Computed values

hexagonal La2O3 (P-3m1), Hf on La's site next to interstitial O, in its lowest form at each charge
functional: HSE06
remark: not checked against measurements
shift of the defect formation energy on -1.5% hydrostatic volume change, q = +1, Fermi level pinned at the valence band maximum: 38 meV
shift of the defect formation energy on +1.5% hydrostatic volume change, q = +1, Fermi level pinned at the valence band maximum: -42 meV
change in defect formation energy at -2% biaxial strain in the (001) plane for charge state +1, with the Fermi level at the VBM: -82 meV
change in defect formation energy at +2% biaxial strain in the (001) plane for charge state +1, with the Fermi level at the VBM: 113 meV
E_form(ε = -1%) − E_form(ε = 0), uniaxial σ ∥ [100], q = +1, E_F = E_V, lowest-energy orientation: -41 meV
E_form(ε = +1%) − E_form(ε = 0), uniaxial σ ∥ [100], q = +1, E_F = E_V, lowest-energy orientation: -24 meV

wet-etch step cleaving the Ge-H bond of GeH2(SiH3)-H (SiGe cluster model) with OH⁻ and N(CH3)4⁺ in water, extra explicit H2O: 3, etchant: 1 mol/L, preassociated, pathway: direct, no adduct
functional: ωB97M-V/C-PCM//B3LYP-D4
remark: this method missed its lab check; no saddle was found, so a constrained structure stands in for it
free energy of activation for step 1 (Ge-H bond rupture with Ge-O bond formation) relative to the separate reactants at 25 °C: 126.3 kJ mol⁻¹

MgZnO2 (Pmc21) with Si on 6.25% of the Zn sites (1.3×10²¹ cm⁻³), ordered alloy, periodic array of neutral dopants, at the undoped r2SCAN lattice, no spin-orbit coupling
functional: TASK on r2SCAN geometries
remark: the same calculation in HSE06 missed its lab check
Fermi level with the valence band maximum set to zero: 5.015 eV
optical band gap widening: 1.260 eV
m*_opt (electrons): 0.605 m₀
Drude plasma frequency: 2.46 eV

interstitial C at the Al3Sc(111)/N-terminated WC-type TaN(0001) interface, 0.87 nm² of interface per solute atom, surface cell ratio 1:4, relative rotation 0°, residual TaN strain -1.6% / -1.6%
functional: RPBE
remark: the same calculation in r2SCAN missed its lab check; an idealized interface, with no sites tried inside the TaN; the conductor would break within itself first; the fracture surfaces are metastable
Rice-Wang ΔW_sep per solute, solute retained on the cleaved TaN surface (< 0 embrittling): 0.18 eV

wurtzite gallium(III) nitride (P63mc), Ca_Ga–Sc_Ga center, charge +1, spin 1, about Cs symmetry, nucleus: Ga with 4 N at 1.93 to 1.96 Å, 1.96 Å from the atom with the most spin, mean of 2 alike
functional: DD-PBE0 on HSE06 geometries
remark: the isotropic part lacks core polarization
A_iso(⁶⁹Ga): -47.9 MHz
anisotropic part (A∥ − a_iso)/2 of the ⁶⁹Ga hyperfine interaction: 1.22 MHz

shorted FeCAP made of (001)-oriented Pca21 Hf0.5Zr0.5O2 and Mo(110) electrodes, 8 cation planes thick, ordered alloy, bcc Mo strained to fit the film, abrupt single-domain model, polarization counted from cubic fluorite, with Al in place of all the outermost cations and 1/2 O removed for each outermost cation at its top interface, at the bottom electrode
functional: PBEsol with a finer k-mesh on r2SCAN+rVV10 geometries
remark: the same calculation in r2SCAN+rVV10 missed its lab check; includes any change in the interface's bonding
ΔΦ_B for electrons (P away from electrode − P toward electrode): -0.01 eV

O vacancy with added 2 F near the interface of SiO2 on Si0.5Ge0.5(001) strained to Si, d_int = 0.3 Å (in Si0.5Ge0.5, from interface #1)
functional: HSE06
remark: one site in one model; one charge is only metastable; this method missed its lab check
ε(+2/+1) − E_VBM, Si0.5Ge0.5: -0.22 eV
ε(+2/0) − E_VBM, Si0.5Ge0.5: -0.86 eV
ε(+1/0) − E_VBM, Si0.5Ge0.5: -1.50 eV

β-silicon nitride, B_Si–Mg_Si center, charge 0, spin 1/2, about C1 symmetry, nucleus: B with 3 N at 1.48 to 1.50 Å, part of the defect, 2.75 Å from the atom with the most spin
functional: PBEsol on HSE06 geometries
isotropic component of the boron-11 hyperfine interaction: 0.06 MHz
dipolar hyperfine coupling T of ¹¹B (A∥ = a_iso + 2T): 0.72 MHz
¹¹B quadrupolar coupling constant C_Q: 3.09 MHz
Voronoi spin population of the atom: 0.001 electrons